Calculated properties

crystal & space group & case & method & result \\
\hline
GaRuO4 & I4_1md, no. 109 & - & hybrid DFT (HSE06) & theoretical energy band gap 1.48 eV \\
CaHf(BO3)2 & R-3, no. 148 & - & an optimally tuned hybrid (PBE-based) & tuned fraction of short-range exact exchange 33.2 %; spread Ω of the Wannier function used in the optimal tuning 0.92 Å² \\
BaPb2O2Te & P21/m & - & hybrid DFT (HSE06) & theoretical min. direct gap 2.31 eV; theoretical band gap in the presence of spin-orbit coupling 1.97 eV \\
CaAl2Si2 & I4/mmm, no. 139 & (001)-oriented surface & DFT (r2SCAN) & E_vac − E_F 2.41 eV \\
ZrFe3Ge2 & P6/mmm, no. 191 & - & DFT (r2SCAN) & bulk elastic modulus 149 GPa \\
Co7Ni2 & P-31m & - & DFT (r2SCAN) & elongation of the equilibrium crystal shape 1; flatness of the minimum-surface-energy crystal shape 1.02; area-weighted mean surface energy from the Wulff construction 2.374 J m⁻²; formation energy of a 5 nm nanoparticle 0.216 eV/atom; Wulff shape sphericity Ψ 0.94 \\
PbZrO3 & Pbam & neutral O vacancy, O-rich & DFT (r2SCAN) & formation energy 5.17 eV \\
BaAl3Sn & I4mm, no. 107 & (100)-oriented surface & DFT (r2SCAN) & surface energy γ 0.64 J m⁻² \\